First-principles data

GGA-PBE run on Ni₂FeMn (I-4m2, No. 119) finished: length of lattice vector a = 3.553 angstrom, cell length c = 7.487 angstrom, ρ_calc = 8.019 g/cc, nearest-neighbor distance averaged over all atoms = 2.512 angstrom, smallest interatomic separation = 2.512 angstrom
HSE06@PBE run on GeSiS₂Se₂ (C2, No. 5) finished: calculated maximum gap around the Fermi energy = 2.450 eV, calculated HOMO-LUMO gap = 2.450 eV
GGA-PBEsol run on LaLuTa2O8 (C2), neutral La-on-Ta antisite (site 1 of 2), 24-atom cell, from the pure elements finished: E_form = 4.47 eV
r2SCAN meta-GGA run on L12 PtNi₃ (Pm-3m, No. 221), neutral interstitial carbon, periodic cell with 32 atoms finished: density of states N(E) averaged over approximately EF ± 0.4 eV = 1.144 states/eV per atom, spin polarization near EF = -65.01 %, total spin moment per cell = 19.41 μB, largest local magnetic moment (spin contribution) = 0.870 μB
GGA-PBEsol run on MoCo2 (I41/amd), under -1.2% of biaxial strain in the (001) plane finished: density of states N(E) averaged over approximately EF ± 0.4 eV = 1.579 states/eV per atom, spin polarization near EF = -13.48 %, largest local magnetic moment (spin contribution) = 0.479 μB
GGA-PBE run on Co₅NaO₃F₅ (Cm, No. 8), neutral vacancy on the oxygen sublattice (site 3 of 3), periodic cell with 28 atoms (remark: not the ground state) finished: average displacement of first-nearest-neighbor atoms away from the defect site = -0.097 angstrom, greatest distance moved by any host atom = 0.240 angstrom
DFT-LDA run on AlSb (F-43m), (110) surface, 19.8 Å film finished: IP = 5.03 eV [expt.: ionisation energy = 5.15 eV (single crystal, (110) face, photoelectric threshold)]
GGA-PBE run on Ga₄Nb₃Ta₃ (Amm2, No. 38), substitutional tin on the gallium site (site 1 of 3), doped with 25% tin finished: length of lattice vector a = 3.572 angstrom, unit cell dimension b = 9.954 angstrom, cell length c = 9.919 angstrom, average distance from the dopant site to its 9 nearest neighbors = 2.815 angstrom, relative variation of the volume per atom = 4.619 %
RPBE run on Mo₃WN₄ (P-6m2, No. 187), neutral vacancy on the molybdenum sublattice (site 1 of 2), periodic cell with 32 atoms finished: density of states N(E) averaged over approximately EF ± 0.4 eV = 0.397 states/eV per atom
r2SCAN meta-GGA run on FeB-type TiSi (100) surface (Pnma, No. 62), slab thickness = 13.1 Å finished: density of states N(E) averaged over approximately EF ± 0.2 eV = 0.479 states/eV per atom
GGA-PBE run on CdPtSb₃ (I4mm, No. 107), nanosheet, 2-layer finished: calculated band gap = 0.00 eV
PET-OMat-S (machine-learned potential) run on TaNbRu2 (P4/mmm) finished: ΔEf = -0.26 eV per atom
rSCAN run on Al₂Mg, (0001) thin film, roughly 7 Å in thickness, corresponding to a {111} face of the cubic parent finished: workfunction = 4.15 eV
HSE06@PBE run on GeO₂, (001) thin film, thickness ~7 Å, Hf replacing the outermost Ge atoms finished: calculated smallest direct gap = 3.019 eV
GGA-PBEsol run on Al₂CS (11-20) surface (R-3m, No. 166), slab thickness = 8.0 Å (remark: doubtful) finished: density of states N(E) averaged over approximately EF ± 0.2 eV = 0.074 states/eV per atom
HSE06@PBE run on Ga4TeSe3 (P3m1), neutral Te-on-Se antisite (site 3 of 3), 32-atom cell finished: calculated maximum gap around the Fermi energy = 1.150 eV, calculated HOMO-LUMO gap = 1.150 eV
GGA-PBE run on PbMg (110) surface (P4/mmm, No. 123), slab thickness = 7.8 Å finished: workfunction = 3.86 eV
GGA-PBEsol run on Mo₂W₃ (Fmmm, No. 69), substitutional niobium on the tungsten site (next to 2 Mo and 6 W), doped with 8.33% niobium finished: density of states N(E) averaged over approximately EF ± 0.4 eV = 0.554 states/eV per atom
GGA-PBEsol run on GeSc₂SeTe₃ (Imm2, No. 44) finished: mean atomic volume = 26.7 Å³ per atom
GGA-PBEsol run on AgMo (010) surface (P2₁/m, No. 11), slab thickness = 8.2 Å finished: nearest-neighbor distance averaged over all atoms = 2.511 angstrom, vertical distance between the film's topmost and bottommost nuclei = 6.412 angstrom, smallest interatomic separation = 2.330 angstrom
SevenNet-0 (machine-learned potential) run on Sr2ZrRuO6 (I4/m) finished: mean atomic volume = 13.5 Å³ per atom
GGA-PBE run on InAlB₄N₆ (Cm, No. 8) finished: harmonic mean of the directional hole effective masses = 1.232 m_0, AlB₂N₃–InB₂N₃ mixing energy (Cm endmembers as reference) = 21.63 meV per atom
GGA-PBE run on BiYNa (I4/mmm, No. 139) (remark: doubtful: it includes the strain energy of another functional's geometry) finished: ΔEf = -0.44 eV per atom
GGA-PBEsol run on Mg3Cd, (10-11) film, about 7 Å thick, with Hg for the outermost Cd (remark: doubtful: the k-mesh, or the interpolation on it, may be too coarse) finished: density of states N(E) averaged over approximately EF ± 0.2 eV = 0.409 states/eV per atom